DFT results

Compound, Symmetry, Case, Functional, Mean distance to the nearest neighbour [Å], Mean distance from the Co site to its 8 nearest neighbours [Å]
CoAl (cobalt aluminide), Pm-3m, constrained to the RhAl lattice, r2SCAN, 2.579, 2.579